At the r2SCAN ΔSCF on r2SCAN+rVV10 geometries level, GaAs(100)-(2×2), ending in As dimers with one H each (remark: its lab check passed, but had no case like this; its calibration, in a metal, may not carry over) shows a vacuum-referenced Ga 2p3/2 XPS binding energy of the interior component at a depth of roughly 6 Å (calibrated to a single measured peak) of 1121.48 eV and a vacuum-referenced As 3d5/2 XPS binding energy of the interior component at a depth of roughly 6 Å (calibrated to a single measured peak) of 45.49 eV.

According to r2SCAN ΔSCF on r2SCAN+rVV10 geometries, a surface Ga atom (bonded to 4 O, and to C of the adsorbate; 0.9 Å below the adsorbate-free surface's top heavy atom) beside intact adsorbed InCp on amorphous InGaZnO4 with 6.9 OH per nm² (coverage 0.86 per nm²) (remark: its lab check passed, but had no case like this; one small patch, and a learned potential made the glass; the surface is metastable, as it has a lower form; partly dissociated, with a bond stretched by over 18%; its calibration, in a metal, may not carry over) has a Ga 2p3/2 binding energy (referenced to the vacuum level of the adsorbate-free surface, calibrated to one measured line) of 1121.80 eV.

At the r2SCAN ΔSCF on r2SCAN+rVV10 geometries level, hydroxylated β-Ga2O3(010), with 5.8 terminal OH and 5.8 bridging OH per nm² (remark: its lab check passed, but had no case like this; its calibration, in a metal, may not carry over) shows a vacuum-referenced Ga 2p3/2 XPS binding energy of the interior component at a depth of roughly 6 Å (calibrated to a single measured peak) of 1122.49 eV.

At the PBEsol ΔSCF on r2SCAN+rVV10 geometries level, GaN(10-10), with one F on each top Ga and one H on each top N (remark: its lab check passed, but had no case like this; its calibration, in a metal, may not carry over) shows a vacuum-referenced Ga 2p3/2 XPS binding energy of the interior component at a depth of roughly 6 Å (calibrated to a single measured peak) of 1123.42 eV.